Computed values

compound  case  theory  remark  me* [m0]
calcite calcium carbonate  +3% uniaxial deformation along [0001]  AM05  doubtful  1.85